Task: estimate the CHGNet 0.3.0 (machine-learned potential) result for tetragonal Zn3CdSe4 (space group P-4m2) (biaxial ε∥ = -1.5%, (110) plane).
Answer: lowest Γ-point phonon frequency excluding acoustic modes (imaginary reported as negative) 22.57 cm-1

Q: What does DFT (PBEsol) give for trigonal Hg3MgS4 (space group P3m1) (+2.25% [1-100]/[0001] shear strain)?
A: The lowest Γ-point phonon frequency excluding acoustic modes (imaginary reported as negative) is 22.24 cm-1.

Task: estimate the rVV10 result for Pb2TiS3Se3 (space group P3m1).
Answer: lowest Γ-point phonon frequency excluding acoustic modes (imaginary reported as negative) -33.88 cm-1

Q: What does PET-MAD-S 1.6 (machine-learned potential) give for orthorhombic NbAsS (space group Immm)?
A: The lowest Γ-point phonon frequency excluding acoustic modes (imaginary reported as negative) is 111.9 cm-1.

Task: estimate the DFT-LDA result for InGaS2Se (space group Cmc21) (-0.75% uniaxial strain along [010]).
Answer: lowest Γ-point phonon frequency excluding acoustic modes (imaginary reported as negative) 38.04 cm-1

Task: estimate the DFT (PBEsol) result for hexagonal PdBaO3 (space group P6_322) (with the lattice vectors of CaPdO3).
Answer: lowest Γ-point phonon frequency excluding acoustic modes (imaginary reported as negative) -178.8 cm-1, mean electronic dielectric constant ε∞ 6.371, direction-averaged n(0) 2.524 and optical anisotropy Δn (ne − no) 0.674

Task: estimate the rVV10 result for rhombohedral In2ZnS4 (+1.5% biaxial strain in (0001), no Poisson relaxation).
Answer: lowest Γ-point phonon frequency excluding acoustic modes (imaginary reported as negative) 31.18 cm-1

Task: estimate the PET-OMAD-S (machine-learned potential) result for trigonal Zn2SiO4 (space group P-3m1).
Answer: lowest Γ-point phonon frequency excluding acoustic modes (imaginary reported as negative) 25.33 cm-1, κl,avg (300 K) 2.078 W/mK, κ_lat ⊥ c at 300 K 1.698 W/mK, κL along the c axis at 300 K 2.836 W/mK and mean κ_lat of the monoisotopic crystal at T = 300 K 2.093 W/mK

Q: What does DFT (PBEsol) give for tetragonal SnInCo2Fe8 (space group I4/mmm)?
A: The lowest Γ-point phonon frequency excluding acoustic modes (imaginary reported as negative) is 113.7 cm-1.

Task: estimate the DFT (PBEsol) result for orthorhombic ZnSrBaAs2 (space group Cmc2_1).
Answer: lowest Γ-point phonon frequency excluding acoustic modes (imaginary reported as negative) 59.45 cm-1, κl,avg (300 K) 1.653 W/mK and mean κ_lat of the monoisotopic crystal at T = 300 K 1.658 W/mK

Q: What does MACE-MPA-0 (machine-learned potential) give for monoclinic Sn3CuSr2 (space group Cm)?
A: The lowest Γ-point phonon frequency excluding acoustic modes (imaginary reported as negative) is 55.01 cm-1.

Q: What does HSE06 hybrid DFT give for rhombohedral Al4InAsSb4 (space group R3m)?
A: The lowest Γ-point phonon frequency excluding acoustic modes (imaginary reported as negative) is 36.49 cm-1.

Q: What does DFT (PBEsol) give for tetragonal Cu2ScLaO2Te2 (space group P4mm) (with the lattice vectors of YScCu2O2Te2)?
A: The lowest Γ-point phonon frequency excluding acoustic modes (imaginary reported as negative) is 60.14 cm-1.

Q: What does vdW-DF-cx give for rhombohedral CuLi4Br5 (space group R3m)?
A: The lowest Γ-point phonon frequency excluding acoustic modes (imaginary reported as negative) is -25.85 cm-1.

Q: What does r2SCAN meta-GGA give for tetragonal HgZnZr2Sc8 (space group I4/mmm) (uniaxial [110] strain of +1%)?
A: The lowest Γ-point phonon frequency excluding acoustic modes (imaginary reported as negative) is 59.48 cm-1.

Q: What does PET-OMat-S (machine-learned potential) give for rocksalt ScS (uniaxial [110] strain of +2.4%)?
A: The lowest Γ-point phonon frequency excluding acoustic modes (imaginary reported as negative) is 296.8 cm-1.